Calculated properties

CaLa₂Cu₂O₆ (calcium lanthanum copper oxide) in I4/mmm / PBEsol+DMFT / maximum dynamically screened moment of a d shell in the paramagnetic state: 0.562 μ_B / max. d-shell μ_inst: 0.878 μ_B / effective mass enhancement: 6.039
Ir3Rh in Pm-3m / PBEsol+DMFT / maximum dynamically screened moment of a d shell in the paramagnetic state: 0.072 μ_B / max. d-shell μ_inst: 1.285 μ_B / effective mass enhancement: 1.034
La2VIr4Si3 in P-4m2 / PBEsol+DMFT / maximum dynamically screened moment of a d shell in the paramagnetic state: 0.558 μ_B / max. d-shell μ_inst: 1.891 μ_B
CaMnNiP₂ (calcium manganese nickel phosphide) in I4̄m2, (100) facet, film 7.5 angstroms in thickness / PBEsol+DMFT / maximum dynamically screened moment of a d shell in the paramagnetic state: 2.938 μ_B / max. d-shell μ_inst: 3.197 μ_B
Cs₂RbFeF₆ (cesium rubidium iron fluoride) in Fm3̄m, (110) facet, film 9.7 angstroms in thickness / PBEsol+DMFT / maximum dynamically screened moment of a d shell in the paramagnetic state: 4.816 μ_B / max. d-shell μ_inst: 4.833 μ_B
Ta₄VN₅ (tantalum vanadium nitride) in P6̄m2, Ni replacing vanadium (Ni_V), 1 of 4 replaced / PBEsol+DMFT / maximum dynamically screened moment of a d shell in the paramagnetic state: 0.501 μ_B / max. d-shell μ_inst: 1.752 μ_B
CaMnSb₂ (calcium manganese antimonide) in P4/nmm, (101) facet, film 7.9 angstroms in thickness / PBEsol+DMFT (remark: not the ground state) / maximum dynamically screened moment of a d shell in the paramagnetic state: 3.069 μ_B / max. d-shell μ_inst: 3.309 μ_B
Pd-Ni compound Pd₅Ni₃ in P4/mmm / PBEsol+DMFT / maximum dynamically screened moment of a d shell in the paramagnetic state: 0.695 μ_B / max. d-shell μ_inst: 1.062 μ_B
MgFeF₄ (magnesium iron fluoride) in C2/c, Cl replacing F (Cl_F) (next to 1 Fe and 2 Mg), 1 of 16 replaced / PBEsol+DMFT / maximum dynamically screened moment of a d shell in the paramagnetic state: 3.932 μ_B / max. d-shell μ_inst: 3.941 μ_B
RhCoP (rhodium cobalt phosphide) in P4/nmm / PBEsol+DMFT / maximum dynamically screened moment of a d shell in the paramagnetic state: 0.178 μ_B / max. d-shell μ_inst: 1.377 μ_B / effective mass enhancement: 1.306
BaFeSi3 in I4mm / PBEsol+DMFT / maximum dynamically screened moment of a d shell in the paramagnetic state: 0.707 μ_B / max. d-shell μ_inst: 1.836 μ_B
Nb-Mo compound NbMo₄ in I4/m / PBEsol+DMFT / maximum dynamically screened moment of a d shell in the paramagnetic state: 0.088 μ_B / max. d-shell μ_inst: 1.752 μ_B / effective mass enhancement: 1.095
Fe-Pt-Ni compound FePt₂Ni₂ in R3m / PBEsol+DMFT / maximum dynamically screened moment of a d shell in the paramagnetic state: 2.637 μ_B / max. d-shell μ_inst: 2.847 μ_B
GeCr2VSe6 in R3, Bi substituting for Ge, 1 in 4 / PBEsol+DMFT / maximum dynamically screened moment of a d shell in the paramagnetic state: 3.315 μ_B / max. d-shell μ_inst: 3.537 μ_B
SrTa₂Nb₂O₆ (strontium tantalum niobium oxide) in P4/mmm / PBEsol+DMFT / maximum dynamically screened moment of a d shell in the paramagnetic state: 0.078 μ_B / max. d-shell μ_inst: 1.539 μ_B
Mg-Hf-Ni compound Mg₃HfNi₄ in P4/mmm, (110) facet, film 4.3 angstroms in thickness / PBEsol+DMFT / maximum dynamically screened moment of a d shell in the paramagnetic state: 0.100 μ_B / max. d-shell μ_inst: 0.975 μ_B / effective mass enhancement: 1.280
TiV₂MoN₄ (titanium vanadium molybdenum nitride) in P3m1, neutral N vacancy (Vac_N) (next to 3 Mo and 3 V), periodic cell with 32 atoms / PBEsol+DMFT / maximum dynamically screened moment of a d shell in the paramagnetic state: 0.597 μ_B / max. d-shell μ_inst: 1.850 μ_B
SrCo2Sb2 in I4/mmm, (100) surface, 8.6 Å film / PBEsol+DMFT / maximum dynamically screened moment of a d shell in the paramagnetic state: 1.154 μ_B / max. d-shell μ_inst: 1.637 μ_B / effective mass enhancement: 2.590
Ba₃ZnNi₂O₆ (barium zinc nickel oxide) in C2 / PBEsol+DMFT / maximum dynamically screened moment of a d shell in the paramagnetic state: 1.877 μ_B / max. d-shell μ_inst: 1.914 μ_B
Ta-Fe compound Ta₅Fe in P4/mmm / PBEsol+DMFT / maximum dynamically screened moment of a d shell in the paramagnetic state: 0.462 μ_B / max. d-shell μ_inst: 1.830 μ_B / effective mass enhancement: 1.198
Co2Pd4NiPt in Pm / PBEsol+DMFT / maximum dynamically screened moment of a d shell in the paramagnetic state: 1.650 μ_B / max. d-shell μ_inst: 1.939 μ_B / effective mass enhancement: 2.954
Sr-Rh-Ga compound SrRhGa₆ in P4/mmm, neutral Sr vacancy (V_Sr), periodic cell with 32 atoms / PBEsol+DMFT / maximum dynamically screened moment of a d shell in the paramagnetic state: 0.031 μ_B / max. d-shell μ_inst: 1.123 μ_B
Sr₃Ni₄Sb₄ (strontium nickel antimonide) in I4̄2m, neutral Ni vacancy (V_Ni), periodic cell with 33 atoms / PBEsol+DMFT / maximum dynamically screened moment of a d shell in the paramagnetic state: 0.129 μ_B / max. d-shell μ_inst: 0.978 μ_B
MgZr3Co2 in P4/mmm, (101) surface, 8.8 Å film / PBEsol+DMFT / maximum dynamically screened moment of a d shell in the paramagnetic state: 0.492 μ_B / max. d-shell μ_inst: 1.494 μ_B / effective mass enhancement: 1.442